First-principles data

crystal; space group; functional; cell volume per atom [Å3/atom]
NiPt3GeSi3; Pm; PET-OMat-S (machine-learned potential); 15